Computed values

| formula | system | functional | remark | calculated centre of the second-lowest majority-spin Mn d defect level in the gap relative to the valence-band edge [eV] | calculated bottom of the second-lowest majority-spin Mn d level in the gap (above the valence band edge) [eV] | calculated top of the second-lowest majority-spin Mn d level in the gap (above the valence band edge) [eV] | occupation of the second-lowest majority-spin Mn d level in the band gap [%] | share on Mn of the second-lowest majority-spin Mn d level in the gap [%] |
|---|---|---|---|---|---|---|---|---|
| In2O3 (Ia-3) doped with manganese to 9.5×10²⁰ cm⁻³ (3.12% of the indium sites) | ordered array of neutral impurities, 6 nearest-neighbor O, pure host's r2SCAN lattice, local symmetry 2, spin-orbit coupling neglected | DFT (r2SCAN) | not checked against measurements; another form is close in energy, and other methods may prefer it | 1.08 | 1.06 | 1.09 | 100 | 52 |